With LAK + defect scattering theory, we obtain for Zr on Si's site in TiSi2 (space group Fddd) (with a the shortest axis and c the longest) (remark: not checked against measurements) an orientationally averaged specific residual resistivity (dilute limit) of 32.7 μΩ cm per at.%.